Ir2LaP2Sr in P-3m1, No. 164 | SCAN | density of states within about 0.2 eV of the Fermi energy 0.736 states/eV per atom
AsLa4PSb2 in P2/m, No. 10 | DFT (r2SCAN) | density of states within about 0.2 eV of the Fermi energy 0.071 states/eV per atom
AlHf4In in P-6m2, No. 187, keeping the Sc4InAl lattice | DFT (PBEsol) | density of states within about 0.2 eV of the Fermi energy 0.979 states/eV per atom | orientationally averaged unscreened plasma frequency 3.434 eV | bare in-plane plasma frequency ωp,ab 3.187 eV | c-axis Drude plasma frequency 3.881 eV | direction-averaged resistivity scaling figure of merit (ρ0λ) 14.32 10⁻¹⁶ Ω m² | ρλ perpendicular to the c-axis 16.11 10⁻¹⁶ Ω m²
NV4 in Cmmm, No. 65 | DFT (r2SCAN) | density of states within about 0.2 eV of the Fermi energy 0.502 states/eV per atom | orientationally averaged unscreened plasma frequency 4.066 eV | direction-averaged resistivity scaling figure of merit (ρ0λ) 12.47 10⁻¹⁶ Ω m²
ZrNbWPd in Immm | hybrid DFT (HSE06) | density of states within about 0.2 eV of the Fermi energy 0.596 states/eV per atom
BaLaIr2Ge6 in Amm2, on the lattice of BaSrIr2Ge6 | DFT (PBEsol) | density of states within about 0.2 eV of the Fermi energy 0.328 states/eV per atom
CHfN2Ti2 in Imm2, No. 44, keeping the Ti2NbCN2 lattice | DFT (r2SCAN) | density of states within about 0.2 eV of the Fermi energy 0.342 states/eV per atom | orientationally averaged unscreened plasma frequency 6.346 eV | direction-averaged resistivity scaling figure of merit (ρ0λ) 8.604 10⁻¹⁶ Ω m²
AuMg2Rh in Fm-3m, No. 225 | r2SCAN+SOC | density of states within about 0.2 eV of the Fermi energy 0.464 states/eV per atom | mean carrier speed at the Fermi energy 5.914 10⁵ m/s